Calculated properties

C2HfSi in P3m1
functional: MACE-MPA-0 (machine-learned potential)
formation energy from the elements: -0.08 eV atom⁻¹

RbTe2Y in P63/mmc
functional: r²SCAN
formation energy from the elements: -1.67 eV atom⁻¹